First-principles data

Compound & Symmetry & Case & Method & Remark & Result \\
\hline
zinc blende GaN with Ca on 16.7% of the cation sites and Ge on 16.7% of the cation sites & - & stress-free, one quasi-random Ga32Ca8Ge8N48 cell & r²SCAN+rVV10 & - & mean net Bader charge of Ga 1.63 e; mean net Bader charge of Ge 2.02 e; mean net Bader charge of Ca 1.44 e; mean net Bader charge of N -1.66 e \\
V_O defect in amorphous In-Zn oxide, In/Zn = 1/5 & - & 150-atom sample no. 3 & DD-PBE0 & a learned potential made the glass; not checked against measurements; corrected for the glass's own relaxation & EC − ε(+2/0) with each charge state at its lowest-energy site -0.07 eV \\
4H-SiC & - & Be_i diffusion, path: the lowest for long-range travel within one plane, charge +2 & DFT-PBEsol & not checked against measurements & lowest eigenvalue of the saddle-point elastic dipole tensor relative to the orientation-averaged ground state (positive for lattice expansion) -0.4 eV; middle principal value of the elastic dipole difference between the transition state and the orientational average of the ground state, positive for expansion 2.3 eV; ΔP_max, largest principal elastic dipole of the transition state after subtracting the orientation-averaged ground-state dipole (positive for dilatation of the crystal) 8.4 eV \\
fcc Cu(100) with one adsorbed H atom per cell & - & 102 Å² surface cell & DFT-r2SCAN & not checked against measurements & fraction of reflected electrons with conserved in-plane wavevector 0.81; share of reflected electrons that change band 0.00 \\
Si & No. 227 & interstitial O at the perfect screw dislocation, Burgers vector 1/2⟨110⟩, line along ⟨110⟩, core structure: glide set, reconstructed with a double period, one defect per 15.4 Å of line & DFT-r2SCAN & - & nearest-neighbor distance of O at the dislocation core, charge state 0 1.67 Å; net atomic charge of O at the dislocation core from Löwdin population analysis, charge state 0 -0.79 e; distance from the dislocation core center to the most stable site, q = 0 0.4 Å; percentage excess in Voronoi volume, in the pristine core, at its preferred site in charge state 0 2.9 % \\
gas-phase reaction SnMe3(NSi2H6) → SnMe3 + NSi2H6 & - & NSi2H6: disilylamido & r²SCAN-D4//PBE0-D3(BJ) & not checked against measurements & bond dissociation enthalpy (BDE) at 298 K 339.0 kJ/mol \\
gas-phase DEA pathway of AlH2(NH2) with AlH2⁻ as the ionic fragment and NH2 as the neutral fragment & - & - & ωB97M-V//ωB97X-D3(BJ) & not checked against measurements & thermochemical threshold at 0 K 3.62 eV \\
dissociative ionization of gas-phase SiOCl2 by electron impact to give SiOCl⁺ + Cl + 2e⁻ & - & - & CCSD(T)//ωB97X-D3(BJ) & not checked against measurements & thermochemical threshold at 0 K 13.56 eV \\
isolated slab with 6 metal-atom layers built from bulk antipolar Pbca Hf0.5Zr0.5O2 in the (001) orientation & - & indexed on a 10.0 × 5.2 × 5.1 Å cell, Hf and Zr in alternate planes, at +1.5% biaxial strain, bare & r²SCAN+rVV10 & not checked against measurements & surface energy γ (mean of both faces, relative to the equally strained crystal) 2.09 J/m2; ΔE vs. unstrained bulk m-phase (P21/c) 634.1 meV per cation; ΔE_bulk of the parent crystal at the same strain vs. the strain-free m-phase (P21/c) 45.0 meV per cation; absolute value of the vacuum-level discontinuity across the film 0.01 eV \\
cubic BAs & - & interstitial fluorine, charge -1 & DFT-PBEsol & - & isotropic on-site force constant of F 8.7 eV/Å² \\
amorphous In-Ga-Zn oxide (In:Ga:Zn = 10:1:1) & - & O atom (bonded to 4 In at 2.05 to 2.41 Å), defect-free, quenched sample 2 & HSE06 on r²SCAN geometries & such values missed their lab check; a learned potential made the glass & ¹⁷O NMR quadrupolar coupling parameter C_Q 2.19 MHz \\
the aqueous equilibrium C2HF3O2 ⇌ C2F3O2⁻ + H⁺ & - & ligand, in any protonation state: trifluoroacetate & PBE0-D3(BJ)/SMD//B3LYP-D4 with 12 explicit outer waters & the method's mean absolute error on like measurements is 1.6 log units; a species often fell apart among outer waters & ionisation constant pKa at 25 °C -1.7 \\
Hf2SnC MAX phase & - & r2SCAN structure & DFT-PBEsol & - & specific Sharvin conductance, (0001) plane 0.382 ×10¹⁵ S/m²; specific Sharvin conductance, (10-10) plane 0.571 ×10¹⁵ S/m²; specific Sharvin conductance, (11-20) plane 0.576 ×10¹⁵ S/m²; specific Sharvin conductance, (10-11) plane 0.573 ×10¹⁵ S/m² \\
bare AlN(10-10) surface & - & reaction Ge (adatom) + Al (top layer) → Ge (top layer) + Al (adatom) (an adatom's exchange into the top layer), 1.23 nm² cell & RPBE//r²SCAN+rVV10 & not checked against measurements & barrier height 2.27 eV; backward reaction barrier 1.05 eV \\
amorphous In-Ga-Zn oxide (In:Ga:Zn = 1:1:2) & - & O atom (bonded to 1 Ga and 2 Zn; 3.34 Å from the defect) at an O vacancy holding two H (charge +2; as one H on metal and a hydroxyl; the missing O was bonded to 2 In and 2 Zn; nearest metals Zn at 1.8 Å, In at 2.1 Å, In at 2.4 Å, Zn at 3.0 Å and Ga at 3.4 Å) & HSE06 on r²SCAN geometries & such values missed their lab check; a learned potential made the glass & ¹⁷O NMR quadrupolar coupling parameter C_Q 4.18 MHz \\
tetragonal YC2 & - & averaged over orientations, single crystal with fully diffuse surfaces & PBEsol + a Boltzmann size-effect model & not checked against measurements; its bulk resistivity comes from a calculation that missed its lab check & ρ(295 K) of a square wire, w = h = 5 nm 33.2 μΩ cm; ρ(295 K) of a square wire, w = h = 10 nm 22.9 μΩ cm; ρ(295 K) of a square wire, w = h = 20 nm 17.7 μΩ cm; ρ(295 K) of a square wire, w = h = 50 nm 14.8 μΩ cm \\
Si0.5Ge0.5(100)-(2×1):Cl (1 Cl per dimer atom) & - & reaction SiHCl3 → SiHCl2* + Cl* (opening one of the surface's Si-Ge bonds), 1.22 nm² cell, gas at 10 Pa & transition-state theory on rev-vdW-DF2//r²SCAN+rVV10 & this method missed its lab check on sticking probabilities; a lower path may exist; one random arrangement of the alloy; with estimated vibrations & common logarithm of the forward reaction rate coefficient (per second, from the adsorbed state) at 250 °C -12.6 \\
P-for-Al substitution at the Σ7 [-111] (321) symmetrical tilt GB of NiAl (CsCl prototype) & - & 3.26 solute atoms per nm² & DFT-r2SCAN & - & minimum P-Ni distance 2.23 Å; minimum P-Al distance 2.63 Å; QTAIM (Bader) atomic charge of the P solute -0.81 e; Δδn (normal expansion, relative to clean GB) -0.05 Å \\
TiO2 (anatase) & - & (112) film at -0.5% biaxial strain, space group C2/c, the ideal anatase cell's axes a ≤ b & DFT (LDA) & not checked against measurements & a-axis length 3.740 Å; b-axis lattice constant 3.740 Å; lattice constant c 9.437 Å; unit-cell volume per formula unit (V/Z) 32.99 Å3; largest absolute difference between a cell angle and 90° 0.5 degrees \\
amorphous Ga-Zn oxide (Ga:Zn = 1:5) & - & metal with a share of the trapped electrons at an O vacancy holding one H (charge -1; with two electrons trapped on metals) & HSE06 on r²SCAN geometries & such values missed their lab check; a learned potential made the glass; some sites may ionize in a larger cell; most sites are probably less stable than at charge +1 & magnitude of the ⁶⁷Zn quadrupole coupling constant C_Q, averaged over 9 sites where the metal is Zn 26.4 MHz; minimum magnitude of the ⁶⁷Zn quadrupolar coupling constant C_Q over 9 sites where that atom is Zn 10.1 MHz; unsigned ⁶⁷Zn QCC (C_Q), max. over 9 Zn sites 47.9 MHz; 1σ dispersion in the magnitude of C_Q (e²qQ/h) for ⁶⁷Zn over 9 zinc sites 13.8 MHz \\
pristine Pt(111) & - & one impact of a neutral 14.3 eV Xe atom, incident at 45° from the normal, on a line that passes 1.71 Å from Pt at the top and 0.47 Å from Pt at the top, slab at 0 K, at the moment of the greatest force on the projectile & DFT-r2SCAN & not checked against measurements; one trajectory, not a mean & potential energy change ΔE_pot from the resting slab and far-off projectile 4.88 eV \\
aqueous cleavage of the Si-O bond of Si(OSiH3)2(SiH3)-OSiH3 (a cluster model of silicon's native oxide) by F⁻ & - & 3 further explicit waters, etchant at 1 mol/L, associative path & r²SCAN-D4/SMD//B3LYP-D4 & this method missed its lab check & G(reactant complex) − G(separated reactants) at 25 °C 40.2 kJ/mol; free energy ΔG of the reaction intermediate referenced to infinitely separated reactants (adduct, 25 °C) 26.5 kJ/mol; Gibbs free energy of TS2 (Si–O bond cleavage) relative to the separated reactants at 25 °C 63.8 kJ/mol; product-complex free energy at 25 °C, referenced to the free reactants 32.6 kJ/mol \\
the gas-phase dissociation TaCl2(OEt)⁻ → TaCl2 + OEt⁻ & - & - & ωB97M-V//ωB97X-D3(BJ) & not checked against measurements; a ground state's spin is unsure & dissociation energy D_0 4.33 eV \\
InP & No. 216 & slip by 1/6[11-2] on the (111) plane, in the glide set, under 2% compressive biaxial strain in the plane & DFT-r2SCAN & not checked against measurements & unstable stacking-fault energy, relaxed only along the normal 1184 mJ/m²; u_max/u_slip on the γ-line, with relaxation only perpendicular to the slip plane 0.5; ideal shear strength (atoms relaxed only normal to the slip plane) 16.41 GPa; generalized stacking fault energy (GSFE) at the end of the slip path, relaxed only normal to the fault plane 17.6 mJ/m² \\
the reaction MoONCl2* → MoONCl* + Cl* on Mo/N-terminated β-Mo2N(001) & - & - & r²SCAN+rVV10//rev-vdW-DF2 & the same calculation in rev-vdW-DF2 missed its lab check & forward activation barrier from the adsorbed reactant 0.14 eV \\
amorphous Al2O3 between TiN(001) electrodes & - & O atom (bonded to 3 Al at 1.76 to 1.92 Å; 4.1 Å into the amorphous Al2O3 from the electrode's outer plane) in a stack & DFT-r2SCAN & one small model of the interface; the stack has a lower, rebuilt form & ground-state QTAIM charge of O -1.72 e; number of electrons gained by the core-ionized atom in bands within ~1 eV of EF 0.00 \\
hydroxylated α-Al2O3(0001) termination with 15.3 μ-OH/nm² & - & surface O atom (bonded to 2 H and 2 Al; donating 3 H bonds to O; level with the adsorbate-free surface's top heavy atom) beside reacted hexafluoroacetylacetone (enol) (split into C5HF6O2 (with no bond to the surface) and H (on O)), coverage 0.73 per nm² & HSE06 ΔSCF on r²SCAN+rVV10 geometries & its lab check passed, but had no case like this; other products may be lower & O 1s core ionization energy (relative to the vacuum level of the surface with no adsorbate, calibrated using one experimental peak) 537.62 eV; O 1s BE shift from the substrate signal 3.46 eV \\
P6_3mc GaN & - & (0001) film at -2% biaxial strain & DFT (LDA) & not checked against measurements & cell length a 3.090 Å; c 5.192 Å \\
SiHI(a) → SiI(a) + H(a) step on the C49-TiSi2(021) slab terminated by Si (bulk cell with a < c < b) & - & - & harmonic transition-state theory on rev-vdW-DF2 & this method missed its lab check on barriers & log10 of the rate constant of the forward reaction in s⁻¹ at 200 °C 11.2; log10 of the rate constant of the forward reaction in s⁻¹ at 300 °C 11.5; log10 of the rate constant of the forward reaction in s⁻¹ at 400 °C 11.8; log₁₀(k_−1/s⁻¹), reverse step, per site with θ = 1 for each reacting adsorbate, T = 300 °C 7.0 \\
aqueous cleavage of the Si-Si bond of SiH3-SiH3 (a cluster model of silicon) by HF with HCl & - & 3 further explicit waters, etchant at 1 mol/L, its parts already together, direct path with no adduct & PBE0-D3(BJ)/SMD//B3LYP-D4 & this method missed its lab check & G(reactant complex) − G(separated reactants) at 25 °C 30.9 kJ/mol; G(TS) − G(separated reactants) at 25 °C for forming Si-F, breaking Si-Si and transferring 2 H 116.9 kJ/mol; product-complex free energy at 25 °C, referenced to the free reactants -43.9 kJ/mol \\
phosphosilicate glass with one P to eight Si (modelled as Si32P4O74) & - & one triplet O2 molecule, at one cell's bottleneck, in a ring of 9 Si, 1 P and 10 O atoms, centred 2.06 Å from the nearest atom of the undisturbed glass, closest contact O to O 2.51 Å & rev-vdW-DF2 on r²SCAN+rVV10 geometries & not checked against measurements; the glass is a bond-switching model; the search can miss sites where the gas takes an electron or reacts & percolation barrier for permeation through the glass, measured from the free gas 0.76 eV; migration barrier from the lowest-energy site to the highest saddle point on the most favorable path through the glass 0.93 eV \\
L12 VRh3 & - & - & TASK & not checked against measurements & SF, summed over both spins 34.6 Å⁻²; average carrier speed at the Fermi level 6.22 ×10⁵ m/s; Fermi-level DOS per atom 0.541 states/(eV atom) \\